Calculated properties

DD-PBE0 on HSE06 geometries gives the (Ge_Al–Hf_Al) defect complex in α-aluminium oxide [R-3c] (charge +1, spin 1/2, about C3 symmetry, nucleus: O with 2 Al at 1.83 Å and 1 Hf at 2.06 Å, 2.34 Å from the atom with the most spin, mean of 3 alike) (remark: this charge is never the stable one) a ¹⁷O A_iso of -80.4 MHz, an axial component of the ¹⁷O hyperfine tensor, (A∥ − A_iso)/2 of -18.4 MHz, an e²qQ/h for ¹⁷O of -2.52 MHz and an atomic spin population (Voronoi partitioning) of 0.113 electrons. HSE06 gives the (Hf_Si–S_O) defect complex in α-quartz silicon dioxide [P3_221] (charge +3, spin 1/2, about C1 symmetry, nucleus: O with 1 S at 1.58 Å and 1 Si at 1.74 Å, 1.58 Å from the atom with the most spin) a ¹⁷O A_iso of -20.8 MHz, an axial component of the ¹⁷O hyperfine tensor, (A∥ − A_iso)/2 of -30.9 MHz, an e²qQ/h for ¹⁷O of -9.68 MHz, a quadrupole asymmetry parameter of 0.19, an atomic spin population (Voronoi partitioning) of 0.169 electrons and an integrated s spin density inside the atomic PAW sphere of 0.004 electrons. PBEsol on HSE06 geometries predicts that the (Sn_Hf–Sn_Hf) defect complex in monoclinic hafnium dioxide [P2_1/c] (charge +1, spin 1/2, about C1 symmetry, nucleus: O with 3 Hf at 2.03 to 2.16 Å, 2.83 Å from the atom with the most spin) has a ¹⁷O A_iso of -3.39 MHz, an axial component of the ¹⁷O hyperfine tensor, (A∥ − A_iso)/2 of -9.43 MHz, an e²qQ/h for ¹⁷O of -1.02 MHz and an atomic spin population (Voronoi partitioning) of 0.060 electrons. HSE06 predicts that the point defect Tc_Ge in rutile germanium oxide (charge -1, spin 1, about D2h symmetry, nucleus: O with 2 Ge at 1.84 Å and 1 Tc at 2.00 Å, 2.0 Å from the atom with the most spin, mean of 2 alike) has a ¹⁷O A_iso of 4.29 MHz, an axial component of the ¹⁷O hyperfine tensor, (A∥ − A_iso)/2 of -2.78 MHz, an e²qQ/h for ¹⁷O of 7.16 MHz, a quadrupole asymmetry parameter of 0.38, an atomic spin population (Voronoi partitioning) of 0.068 electrons and an integrated s spin density inside the atomic PAW sphere of -0.001 electrons. DD-PBE0 on HSE06 geometries predicts that N on O's site next to Sc on Zr's site in monoclinic ZrO2 [P21/c] (charge -1, spin 1/2, on the O site with 4 Zr at a mean 2.21 Å, about C1 symmetry, nucleus: O with 2 Zr at 2.05 to 2.13 Å and 1 Sc at 2.07 Å, 2.64 Å from the atom with the most spin) (remark: this charge is never the stable one) has a ¹⁷O A_iso of -13.6 MHz, an axial component of the ¹⁷O hyperfine tensor, (A∥ − A_iso)/2 of -7.35 MHz, an e²qQ/h for ¹⁷O of 0.90 MHz and an atomic spin population (Voronoi partitioning) of 0.042 electrons. PBEsol on HSE06 geometries gives Hg on Mg's site in MgO [Fm-3m] (charge +1, spin 1/2, about D4h symmetry, nucleus: O with 5 Mg at 2.09 to 2.17 Å and 1 Hg at 2.17 Å, 2.17 Å from the atom with the most spin, mean of 4 alike) a ¹⁷O A_iso of -27.3 MHz, an axial component of the ¹⁷O hyperfine tensor, (A∥ − A_iso)/2 of -26.5 MHz, an e²qQ/h for ¹⁷O of -5.31 MHz and an atomic spin population (Voronoi partitioning) of 0.163 electrons. r2SCAN on HSE06 geometries predicts that the (Cu_Zn–Mg_Zn) defect complex in wurtzite zinc(II) oxide [P6_3mc] (charge 0, spin 1/2, about C1 symmetry, nucleus: O with 1 Cu at 1.89 Å and 3 Zn at 1.99 Å, 1.89 Å from the atom with the most spin) (remark: in a test radical the isotropic part was over 25% off the all-electron value) has a ¹⁷O A_iso of -44.7 MHz and an axial component of the ¹⁷O hyperfine tensor, (A∥ − A_iso)/2 of -22.5 MHz. HSE06 predicts that the point defect Au_Ga in β-gallia (charge +1, spin 1/2, on the Ga site with 6 O at a mean 2.00 Å, about C1 symmetry, nucleus: O with 3 Ga at 1.92 to 2.15 Å and 1 Au at 2.03 Å, 2.03 Å from the atom with the most spin) has a ¹⁷O A_iso of -12.9 MHz, an axial component of the ¹⁷O hyperfine tensor, (A∥ − A_iso)/2 of -5.54 MHz, an e²qQ/h for ¹⁷O of -5.87 MHz, a quadrupole asymmetry parameter of 0.43, an atomic spin population (Voronoi partitioning) of 0.028 electrons and an integrated s spin density inside the atomic PAW sphere of 0.002 electrons. r2SCAN on HSE06 geometries predicts that B on Si's site next to B on Si's site in HfSiO4 [I41/amd] (charge -1, spin 1/2, about C1 symmetry, nucleus: O with 1 B at 1.45 Å and 2 Hf at 2.13 to 2.23 Å, 2.51 Å from the atom with the most spin) (remark: this charge is never the stable one; in a test radical the isotropic part was over 25% off the all-electron value) has a ¹⁷O A_iso of -5.87 MHz and an axial component of the ¹⁷O hyperfine tensor, (A∥ − A_iso)/2 of -10.1 MHz. DD-PBE0 on HSE06 geometries gives the (Ga_In–N_O) defect complex in bixbyite indium sesquioxide (charge +2, spin 1/2, on the In site with 6 O at a mean 2.19 Å, about C1 symmetry, nucleus: O with 1 Ga at 2.05 Å and 3 In at 2.16 to 2.20 Å, 2.92 Å from the atom with the most spin) a ¹⁷O A_iso of -7.84 MHz, an axial component of the ¹⁷O hyperfine tensor, (A∥ − A_iso)/2 of -3.36 MHz, an e²qQ/h for ¹⁷O of -1.60 MHz and an atomic spin population (Voronoi partitioning) of 0.019 electrons. PBEsol on HSE06 geometries predicts that Co on Ti's site in anatase TiO2 [I41/amd] (charge +1, spin 1, about Cs symmetry, nucleus: O with 1 Co at 1.80 Å and 2 Ti at 2.20 to 2.40 Å, 1.8 Å from the atom with the most spin) (remark: a lower, rearranged state exists; another electronic state than HSE06's) has a ¹⁷O A_iso of -11.5 MHz, an axial component of the ¹⁷O hyperfine tensor, (A∥ − A_iso)/2 of -29.3 MHz, an e²qQ/h for ¹⁷O of -1.81 MHz and an atomic spin population (Voronoi partitioning) of 0.620 electrons. HSE06 gives the (Be_C–O_C) defect complex in carbon [Fd-3m] (charge +1, spin 1/2, about Cs symmetry, nucleus: O with 3 C at 1.59 to 1.61 Å and 1 Be at 1.64 Å, part of the defect, 2.73 Å from the atom with the most spin) a ¹⁷O A_iso of 3.84 MHz, an axial component of the ¹⁷O hyperfine tensor, (A∥ − A_iso)/2 of -1.30 MHz, an e²qQ/h for ¹⁷O of 8.26 MHz, a quadrupole asymmetry parameter of 0.03, an atomic spin population (Voronoi partitioning) of 0.006 electrons and a p contribution to the site's PAW-sphere spin magnetisation of 0.005 electrons. PBEsol on HSE06 geometries predicts that the point defect Re_Ti in antiferrodistortive strontium titanium oxide (charge +1, spin 1, about C1 symmetry, nucleus: O with 2 Ti at 1.88 to 2.03 Å and 2 Sr at 2.74 Å, 4.37 Å from the atom with the most spin, mean of 2 alike) (remark: some of the distortion may be the host's own) has a ¹⁷O A_iso of -0.38 MHz, an axial component of the ¹⁷O hyperfine tensor, (A∥ − A_iso)/2 of -0.77 MHz, an e²qQ/h for ¹⁷O of -0.43 MHz and an atomic spin population (Voronoi partitioning) of 0.010 electrons. PBEsol on HSE06 geometries predicts that the (Ca_Y–Hf_Y) defect complex in cubic yttrium(III) oxide (charge -1, spin 1/2, on the Y site with 6 O at a mean 2.28 Å and the Y site with 6 O at a mean 2.28 Å, about C1 symmetry, nucleus: O with 4 Y at 2.22 to 2.28 Å, 4.15 Å from the atom with the most spin) has a ¹⁷O A_iso of -14.1 MHz, an axial component of the ¹⁷O hyperfine tensor, (A∥ − A_iso)/2 of -2.96 MHz, an e²qQ/h for ¹⁷O of -0.87 MHz and an atomic spin population (Voronoi partitioning) of 0.060 electrons. PBEsol on HSE06 geometries gives the (Zr_La–V_O) defect complex in hexagonal lanthanum(III) oxide (charge -2, spin 3/2, on the O site with 4 La at a mean 2.39 Å, about C3v symmetry, nucleus: O with 4 La at 2.34 to 2.49 Å, 5.9 Å from the atom with the most spin) a ¹⁷O A_iso of -1.82 MHz, an axial component of the ¹⁷O hyperfine tensor, (A∥ − A_iso)/2 of -0.15 MHz, an e²qQ/h for ¹⁷O of -0.74 MHz and an atomic spin population (Voronoi partitioning) of 0.006 electrons. r2SCAN on HSE06 geometries gives La on Zr's site in ZrSiO4 [I41/amd] (charge +1, spin 1, about C1 symmetry, nucleus: O with 1 Si at 1.68 Å, 1 Zr at 2.23 Å and 1 La at 2.60 Å, 5.15 Å from the atom with the most spin) (remark: the defect's images may have set the spin's place; in a test radical the isotropic part was over 25% off the all-electron value) a ¹⁷O A_iso of -33.0 MHz and an axial component of the ¹⁷O hyperfine tensor, (A∥ − A_iso)/2 of -32.4 MHz. PBEsol on HSE06 geometries predicts that Ga on Hf's site next to N on O's site in HfZrO4 [Pc] (polar orthorhombic phase, Hf and Zr in alternate (001) planes, charge +1, spin 1/2, on the O site with 2 Hf and 1 Zr at a mean 2.11 Å, about C1 symmetry, nucleus: O with 1 Hf at 2.11 Å, 2 Zr at 2.11 to 2.23 Å and 1 Ga at 2.15 Å, 2.97 Å from the atom with the most spin) has a ¹⁷O A_iso of -2.32 MHz, an axial component of the ¹⁷O hyperfine tensor, (A∥ − A_iso)/2 of -1.27 MHz, an e²qQ/h for ¹⁷O of -1.64 MHz and an atomic spin population (Voronoi partitioning) of 0.007 electrons.